DFT results

1. CdZn3S4 in P-43m, S on Zn's site, in the growth that favours it most: r²SCAN with HSE06 band edges formation energy with Fermi level at valence band top (charge +3) 1.65 eV, formation energy with Fermi level at valence band top (charge +2) 1.25 eV, formation energy with Fermi level at valence band top (charge +1) 1.30 eV, formation energy with Fermi level at valence band top (charge 0) 2.02 eV, formation energy with Fermi level at valence band top (charge -1) 4.09 eV, formation energy with Fermi level at valence band top (charge -2) 6.33 eV
2. monoclinic Rb3NaTiO4(10-1) surface in P2_1/c, top layer Na, then Rb, from the bulk band edges: r²SCAN ionization potential 4.00 eV
3. calcium ferrite-type MgAl2O4 in Pnma, Si on Al's site, site 4c at 0.09 0.25 0.9: DD-RSH-CAM transition level above valence band (+1/-1) 7.62 eV, transition level below conduction band (+1/-1) 1.45 eV
4. tetragonal Ba3InSe4Br in I4/mcm, Mg at the In position: r²SCAN+rVV10 with HSE06 band edges unpaired electrons (charge +1) 0.00, unpaired electrons (charge 0) 1, unpaired electrons (charge -1) 0.00
5. B0.964Ga0.036As in F-43m, random mixed crystal: r²SCAN mean nearest neighbour distances (B–As) 2.08 Å, mean nearest neighbour distances (Ga–As) 2.30 Å
6. cubic AlCr5Se8(311) surface in F-43m, top layer Cr (out of 3 Cr), then 2 Se (out of 3 Se) and Cr, from the bulk band edges: HSE electron affinity 3.87 eV
7. tetradymite-type Sb2Te2Se, Te-on-Sb antisite defect: r²SCAN+rVV10 with HSE06 band edges (remark: further charges may be stable) transition level above valence band (+1/-1) 0.29 eV, transition level below conduction band (+1/-1) 0.06 eV
8. rhombohedral octalithium plumbate (Li8PbO6) in R-3, Pb-on-Li antisite defect, site 6c at 0 0 0.35: HSE transition level above valence band (+3/+1) 2.01 eV, transition level below conduction band (+3/+1) 2.07 eV
9. rhombohedral potassium hexafluoroiridate(V) (KIrF6) in R-3, (11-20) slab, top layer F, then F, F and KIr: r²SCAN surface energy 0.12 J/m²
10. cubic scandium oxide in Ia-3, interstitial H atom: r²SCAN metastable transition level above valence band (+1/0) 4.41 eV, metastable transition level above valence band (0/-1) 1.52 eV
11. double perovskite La2MgPtO6, Pt-on-Mg antisite defect: r²SCAN with HSE06 band edges transition level above valence band (+2/+1) 1.88 eV, transition level below conduction band (+2/+1) 2.02 eV, transition level above valence band (+1/0) 2.12 eV, transition level below conduction band (+1/0) 1.78 eV, transition level above valence band (0/-2) 2.75 eV, transition level below conduction band (0/-2) 1.15 eV
12. tetragonal Ba2Mn2OSe2F2 in I4/mmm, Ba diffusing interstitially, ion charge: 2, path: the easiest: HSE06 on a learned potential's paths migration barrier 0.67 eV
13. monoclinic Ag2Cu2TeO6(010) surface in C2/m, top layer AgCuO2, then TeO2: r²SCAN outer atoms move out from slab middle (Cu) -0.42 Å, outer atoms move out from slab middle (O) -0.07 Å, outer atoms move out from slab middle (Ag) -0.15 Å
14. Sr2TaN3 in C2/c, Ta on Sr's site, site 8f at 0.23 0.12 0.42, in the growth that favours it most: r²SCAN with HSE06 band edges formation energy with Fermi level at valence band top (charge +3) -4.37 eV
15. Ga0.933B0.067N in P6_3mc, random mixed crystal: r²SCAN volume 10.9 Å³ per atom
16. beta-Ga2O3 in C2/m, In on Ga's site next to a vacancy of Ga: HSE (remark: In_Ga–v_Ga can rearrange into a lower defect) net spin moment (charge -1) 2 μB, net spin moment (charge -2) 1 μB